ScInAl2N4 (C2/m, #12) by HSE06+BSE -> BSE refractive index at 589 nm 2.677
Ca2FeO3 (Immm) by vdW-DF2 -> DOS near EF (about ±0.2 eV) 0.384 states/eV per atom, DOS spin polarization near EF -88.96 %, maximum local spin moment 1.803 Bohr magnetons
BaNiPb3 (I4mm, #107) by PET-OMat-S (machine-learned potential) -> cell volume per atom 29.0 A^3/atom
AuIn2 (Pnma, #62), -3% biaxial strain in the (001) plane, other dimensions held by PET-MAD-S 1.6 (machine-learned potential) -> total energy per atom referenced to zero strain 15.64 meV/atom, mean in-plane stress (negative in compression) -4.051 GPa
In3GaTeSe2S (Cm, #8), Cm order with 50% unlike pairs by HSE06+D3 -> cell volume per atom 29.6 A^3/atom
Na2ReF6 (P-3m1, #164) by SevenNet-0+D3(BJ) (machine-learned potential) -> cell volume per atom 13.0 A^3/atom
AlSBr (P2_1/m, #11) by HSE06+D3(BJ) -> calculated lowest direct band-gap energy E_dir 4.051 eV
Ag7Pd2 (I4/mmm, #139) by PBEsol -> E_f -0.03 eV atom⁻¹
Nb3Al2 (P4/mbm, #127) by WC -> DOS near EF (about ±0.2 eV) 0.410 states/eV per atom
Nb3Ga2 (P4/mbm, #127) by PBEsol -> DOS near EF (about ±0.2 eV) 0.398 states/eV per atom
AlGa4NP4 (R3m), -4.5% biaxial strain in the (0001) plane by HSE06 -> strain perpendicular to the (0001) plane 2.152 %
MoVPt2Te8 (P2, #3) by PBEsol+DMFT -> largest lasting magnetic moment of any d shell in the paramagnetic regime 1.083 Bohr magnetons, maximum equal-time d-shell moment 2.208 Bohr magnetons, quasiparticle mass enhancement 1.756